r2SCAN molecular dynamics predicts that the recoil ejection of Cl from the surface of Cl/Si(100)-(2×1) (two Cl per dimer, one on each atom) (kick 50° from the outward normal at a random open azimuth to the Cl atom, which has 1 Cl-Si bond to the surface and is outermost, 1.18 nm² cell at 0 K) (remark: not checked against measurements) has an outward kinetic energy of the emitted chlorine atom far from the surface, estimated for a recoil of 5.899 eV of 0.12 eV and an outward kinetic energy of the emitted chlorine atom far from the surface, estimated for a recoil of 9.318 eV of 2.00 eV.